First-principles data

Q: What does phonons alone in r2SCAN, at 300 K give for Ca2Au6Ge3 (R-3c)?
A: The electronic mean free path ℓ at T = 300 K calculated with r²SCAN is 2.9 nm.

Q: What does DD-r2SCANH with spin-orbit coupling give for CaTi2SnO6 (Amm2, No. 38)?
A: The offset of the lowest direct gap above the band gap computed with DD-r²SCANH is 0.00 eV.

Q: What does DFT (r2SCAN) give for ordered Ta0.5Nb0.5O2 (C2/m, No. 12)?
A: The calculated direct gap E_g^dir is 0.63 eV.

Q: What does the bands' velocities (r2SCAN, with PBEsol's spin-orbit correction) give for Sc3Sb2Te (Immm, No. 71)?
A: The r2SCAN plasma frequency is 3.67 eV.

Task: estimate the r2SCAN+rVV10 result for Ba3AlAs3 (Cmce, No. 64).
Answer: B_0 42 GPa

Q: What does DFT (r2SCAN) give for BaCu3Se3 (Immm)?
A: The crystal density is 5.94 g/cm^3, the energy above the convex hull of competing phases is 19 meV atom⁻¹, the cohesive energy per atom is 3.85 eV/atom and the DOS(E_F) is 0.52 per eV per atom.

Q: What does the Bethe-Salpeter equation for an X-ray absorption spectrum (on r2SCAN's bands) give for ErBO3 (C2/c, No. 15)?
A: The X-ray absorption cross section at the first maximum of the oxygen K edge from the Bethe–Salpeter equation is 1.61 Mb.

Q: What does DFT (r2SCAN) give for the CsCl-type TiFe (211) surface (no spin)?
A: The work function is 3.53 eV.